* Hf0.5Zr0.5O2 in the tetragonal P42/nmc phase, film constrained in plane to the (011) net of the polar phase, biaxially strained by -2%, own lowest-energy orientation, alloy modeled by one Hf16Zr16O64 SQS: r²SCAN (remark: not checked against measurements; the tetragonal cell is distorted, and is tetragonal only on average) mean optical permittivity 4.87
* AlN(0001) with adsorbed H, reaction Ga(CH3)3(g) + H* → Ga(CH3)2* + CH4(g) (exchange with a surface group; the molecule's C atom bonds to the surface group's H atom, and the rest of the molecule stays on the surface) at a surface Al atom, θ_H = 0.75 ML, cell area 1.00 nm²: r2SCAN+rVV10 (remark: other bonds change too; the product isn't quite the equation's) zero-point correction to the reaction energy (from the separated reactants to the separated products) 0.08 eV
* a shorted capacitor of wurtzite AlN (0001) between Cr(110) electrodes, 8 cation planes thick, bcc Cr strained to fit the film, abrupt single-domain model: PBEsol on r2SCAN+rVV10 geometries (remark: not checked against measurements) out-of-plane electric field in the film (negative if it opposes the polarization) 4.3 MV/cm
* reaction H2* + Cl* → HCl* + H* on Si-terminated C49-TiSi2(021) (axes a < c < b): harmonic transition-state theory on rev-vdW-DF2 (remark: this method missed its lab check on barriers) log10 of the forward rate constant in s⁻¹ (200 °C, per site at unit coverages) -4.8, log10 of the forward rate constant in s⁻¹ (300 °C, per site at unit coverages) -2.3, log10 of the forward rate constant in s⁻¹ (400 °C, per site at unit coverages) -0.6, log10 of the backward rate constant in s⁻¹ (300 °C, per site at unit coverages) 7.8
* interstitial O2 molecule in amorphous In-Ga-Zn oxide (In:Ga:Zn = 3:2:1), at a site next to a void, relaxing in charge state 0 to triplet O2 with one O not bonded to any metal and the other bonded to In at 2.58 Å, Fermi level at the CBM, relative to O2 gas: DD-PBE0 (remark: a learned potential made the glass; not checked against measurements, and a related check on crystals missed; without dispersion; one site in one model) formation energy (charge 0) 1.17 eV, formation energy (charge -1) 0.15 eV, formation energy (charge -2) -0.51 eV
* calcium cadmium germanide CaCdGe (P-62m), DFT-r2SCAN optimised crystal structure: PBEsol + Boltzmann transport with a constant mean free path (remark: the same calculation in r2SCAN missed its lab check; a component's sign depends on the scattering that is assumed) ordinary weak-field Hall coefficient at 295 K (negative if electron-like) (field along a) -45.6 ×10⁻¹⁰ m³/C, ordinary weak-field Hall coefficient at 295 K (negative if electron-like) (field along c) -53.3 ×10⁻¹⁰ m³/C, ordinary weak-field Hall coefficient at 295 K (negative if electron-like) (averaged over directions) -48.2 ×10⁻¹⁰ m³/C
* β-Si3N4 (0001) facet functionalized with NH2 at 6.0/nm² and NH at 6.0/nm², O atom (in CH3O3S, which has no bond to the surface; bonded to S; accepting an H bond from N; one of 3 alike) of reacted MeSO3H (split into CH3O3S (with no bond to the surface) and H (on N)), adsorbed at a surface density of 0.67 × 10¹⁴ per cm²: r2SCAN+rVV10 (remark: other products may be lower) bond length O-S 1.46 Å, hydrogen-bond length from H to its acceptor (accepted from N) 1.98 Å, height above the adsorbate-free surface's top heavy atom 1.7 Å
* splitting of Ni(PF3)4* into Ni(PF3)3* and PF3* on the NiSi2(111) surface with silicon as the outermost layer: harmonic transition-state theory on r2SCAN+rVV10//rev-vdW-DF2 (remark: the same calculation in rev-vdW-DF2 missed its lab check on barriers; only an estimate, as no saddle converged) log10 of the forward rate constant in s⁻¹ (200 °C) -2.8, log10 of the forward rate constant in s⁻¹ (300 °C) 0.0, log10 of the forward rate constant in s⁻¹ (400 °C) 1.9, log10 of the backward rate constant in s⁻¹ (300 °C, per site at unit coverages) -1.1, log10 of the reaction probability per collision from the gas (300 °C) -13.0
* amorphous Ta2O5 with 4.7 OH per nm², (cyclopentadienyl)trimethoxohafnium adsorbed, 1.27 nm² cell: transition-state theory on r2SCAN+rVV10 (remark: not checked against measurements; includes a rearrangement of the surface; one patch of a glass that a learned potential made; the slab has a lower form) Arrhenius activation energy of molecular desorption (250 °C) 2.22 eV, log10 of the prefactor of molecular desorption in s⁻¹ (250 °C) 24.5, log10 of the rate constant of molecular desorption in s⁻¹ (150 °C) -2.0, log10 of the rate constant of molecular desorption in s⁻¹ (250 °C) 3.1, log10 of the rate constant of molecular desorption in s⁻¹ (350 °C) 6.5, log10 of the rate constant of molecular desorption in s⁻¹ (450 °C) 9.0
* monoclinic HfO2, Br-on-O substitution, charge +3, on the O site with 3 Hf at 2.04 to 2.14 Å, atom: Br with 2 O at 2.00 to 2.06 Å and 8 Hf at 2.55 to 3.51 Å, part of the defect: r²SCAN Bader charge of Br (ground state) 0.18 e
* pristine NiAl(110), reaction Hf(NMe2)4 → C8H23HfN4* + H* (by C-H scission; Hf(NMe2)4 = tetrakis(dimethylamido)hafnium) at a full inhibitor layer of aniline (bound by aniline → C6H6N* + ½ H2; 4.3 per nm²), less one molecule per cell,, 10 Pa gas pressure, 0.92 nm² cell: transition-state theory on optB88-vdW//r2SCAN+rVV10 (remark: not checked against measurements; crowded by its periodic images; with estimated vibrations) Arrhenius activation energy of the reaction from the adsorbed state (250 °C) 1.39 eV, log10 of the rate constant of the reaction from the adsorbed state in s⁻¹ (250 °C) -4.8
* HF adsorbate on Al-terminated γ-TiAl (110): optB88-vdW//rev-vdW-DF2 (remark: the same calculation in rev-vdW-DF2 missed its lab check on binding energies; some starts fell apart, so it may be short-lived) harmonic free energy of adsorption at 10 Pa (200 °C) 0.63 eV, harmonic free energy of adsorption at 10 Pa (300 °C) 0.81 eV, harmonic free energy of adsorption at 10 Pa (400 °C) 0.99 eV
* second transition state in the aqueous cleavage of the Si-Si bond of SiH2(OH)-SiF3 (a cluster model of silicon) by F⁻, 3 further explicit waters, etchant at 1 mol/L, associative path; at this point: Si-Si breaks: ωB97M-V/SMD//B3LYP-D4 Si-Si Wiberg bond order (bond to the leaving group) 0.35, intrinsic atomic orbital charge on the central Si 1.29 e, intrinsic atomic orbital charge on the leaving Si 1.13 e
* CH3C-precovered Rh(111) (4.0 CH3C per nm²) with adsorbed CH3CHCH2, simulation cell of 1.01 nm² in the surface plane: rev-vdW-DF2 (remark: this method missed its lab check on clean surfaces) adsorption energy (negative if bound) -1.07 eV, change in adsorption energy from the clean surface (positive if weaker) 0.21 eV
* a-InGaZnO4 (cooling rate 270 K/ps), O atom (neighbours Zn at 1.91 Å (which has 3 O), In at 2.00 Å (4 O), In at 2.13 Å (5 O); 2.77 Å from the defect) at an O vacancy holding one H (charge +1; as H on metal; the missing O was bonded to 1 In, 1 Ga and 2 Zn; nearest metals Ga at 1.9 Å, Zn at 2.4 Å, Zn at 2.5 Å, In at 2.8 Å and Ga at 3.3 Å): HSE06 on r2SCAN geometries (remark: such values missed their lab check; a learned potential made the glass) quadrupole coupling C_Q of ¹⁷O 5.58 MHz, field-gradient asymmetry η 0.72
* zincblende GeSi, Er-on-Si substitution, each chemical potential set to the energy per atom of the pure element: r2SCAN with HSE06 band edges (remark: the guest's 4f shell is frozen; not checked against measurements) formation energy with Fermi level in mid gap 1.77 eV, most stable charge with Fermi level in mid gap -1 e